## Sn on Ga's site near the interface of amorphous HfO2 on amorphous InGa3Zn2O8, 0.4 Å into the amorphous InGa3Zn2O8 from interface 2, at a site bonded to 4 O
DFT (r2SCAN) results
remark: one site in one model; shallow levels aren't counted
charge state stable throughout the band gap of amorphous InGa₃Zn₂O₈: 1 e